wurtzite GaN with B on 6.25% of the cation sites, stress-free, one quasi-random Ga45B3N48 cell / r²SCAN+rVV10 (remark: not checked against measurements) / kt² 1.2 %